DFT results

the reaction Ir(MeCp)(cod)* → Ir(cod)* + (MeCp)* on Ir(211) precovered with 7.7 CO per nm², 1.82 nm² cell, cod: 1,5-cyclooctadiene by RPBE//rev-vdW-DF2 (remark: no saddle, and the path may rise further) → E_max of the proposed path vs. gas-phase reactant 5.38 eV
SiH4* dissociation to SiH3* + H* on Cl/Rh(211) with 5.6 Cl atoms/nm², 1.07 nm² cell by r2SCAN+rVV10//rev-vdW-DF2 (remark: the same calculation in rev-vdW-DF2 missed its lab check on clean surfaces' barriers; any barrier to entering the layer is left out; no saddle, as the path falls straight to the products; the slab's lower magnetic state isn't used; the top lies below the separated reactants or products) → E_max of the proposed path vs. gas-phase reactant -0.38 eV
the reaction Cu(iPr-amd)* → Cu* + iPr-amd* on Al-terminated θ-CuAl2(001) precovered with 16.4 H per nm², 1.83 nm² cell, iPr-amd: N,N'-diisopropylacetamidinate by RPBE//rev-vdW-DF2 (remark: the surface itself rearranges; the layer rearranges into a higher form than its reference, and a lower one may exist; may include a further rebuilding of the surface; the barrier may be far too high, as the top wasn't joined to the reactant; any barrier to entering the layer is left out; no saddle, as the path falls straight to the products) → E_max of the proposed path vs. gas-phase reactant -0.40 eV
elementary step SiBrI3* → SiBrI2* + I* on the Si-terminated ZrSi2(021) surface, axes c < a < b by rev-vdW-DF2 (remark: this method missed its lab check; no saddle, as the path falls straight to the products; the top lies below the separated reactants or products) → E_max of the proposed path vs. gas-phase reactant -0.98 eV
the reaction Ni(tmeda)Cl2* → Ni(tmeda)Cl* + Cl* on Al/Ni-terminated NiAl(110) precovered with 6.1 Cl per nm², 1.64 nm² cell, tmeda: tetramethylethylenediamine by optB88-vdW//rev-vdW-DF2 (remark: the same calculation in rev-vdW-DF2 missed its lab check on clean surfaces' barriers; the barrier may be too high, as the path starts above the reactants' lowest state; the layer rearranges into a higher form than its reference, and a lower one may exist; the search may have missed a lower arrangement of the layer; any barrier to entering the layer is left out; no saddle was found on the path) → E_max of the proposed path vs. gas-phase reactant -1.43 eV